Computed values

- Ca3CoO6 (No. 12): PBEsol+DMFT largest long-lived d-shell local moment in the paramagnetic state 2.773 μ_B, highest instantaneous on-site magnetic moment of the d electrons 3.054 μ_B
- Sn3SeS5 (No. 156): rVV10 (remark: without LO-TO splitting) ω_max(Γ) 323 cm-1
- SrMgAg5 (No. 119), +0.75% [001] uniaxial strain: PBEsol (remark: without LO-TO splitting) ω_max(Γ) 263 cm-1
- MoAgNi2 (No. 119): PBEsol N(E) within ~0.2 eV of E_F 1.012 states/eV per atom, average band velocity magnitude at E_F 2.319 10⁵ m/s, shear modulus (VRH average) 62.81 GPa, polycrystalline Young's modulus (Hill) 172.0 GPa, c11 266.2 GPa, c12 224.7 GPa
- ordered ZnS0.25Se0.5Te0.25 (No. 160): r²SCAN softest optical mode frequency at q = 0 (negative if unstable) 39.20 cm-1
- YZnGa2Al4 (No. 123): HSE06 calculated band gap 0.00 eV
- SnNbAsO6 (No. 149): SOGGA hole eff. mass (directional harmonic avg.) 1.370 m0
- YCuOSe (No. 129): r²SCAN calculated lowest direct band-gap energy E_dir 1.767 eV; vs measured: optical gap 2.58 eV (polycrystal, bulk)
- GaAl2N3 (No. 186), -1% (0001) biaxial strain: PBEsol softest optical mode frequency at q = 0 (negative if unstable) 85.39 cm-1, direction-averaged lattice contribution to the thermal conductivity at room temperature 160.8 W/mK, phonon thermal conductivity perpendicular to the c-axis at room temperature 194.2 W/mK, lattice thermal conductivity κ_L along c at room temperature 94.06 W/mK, directionally averaged lattice thermal conductivity at room temperature without isotope scattering 169.1 W/mK
- Ba2SnBi (No. 123): HSE06 calculated band gap 0.00 eV
- wurtzite aluminum nitride, -1.5% (11-20) biaxial strain: PBEsol strain energy E_s 5.872 meV/atom, mean in-plane stress (negative in compression) -5.862 GPa
- Mg3ZrAg4 (No. 123): WC N(E) within ~0.2 eV of E_F 0.548 states/eV per atom
- LuScSi2O7 (C2): PET-OMAD-S (machine-learned potential) mean atomic volume 12.0 A^3/atom
- Pt5Se6Te4 (P3m1): r2SCAN+D3(BJ) (remark: without LO-TO splitting) ω_max(Γ) 208 cm-1
- Ba3WO6 (R-3): evGW0@r2SCAN calculated band gap 4.80 eV
- RbLuRuH6 (No. 216): r2SCAN+D3(BJ)-ATM formation energy per atom -0.36 eV per atom